First-principles data

PBEsol with spin–orbit coupling + Landauer transport predicts that the C-doped Σ5 (210)[001] symmetric tilt grain boundary in bcc W (at interstitial sites, 1.11 atoms nm⁻² of solute) (remark: the same calculation in r2SCAN missed its lab check on pure metals' clean boundaries; may not be converged) has a specific resistance added to the clean boundary's of 0.090 fΩ m², a specific resistance of 1.68 fΩ m², a mean electron reflection probability of 57.1 % and a Landauer conductance per area of 0.3392 ×10¹⁵ S/m².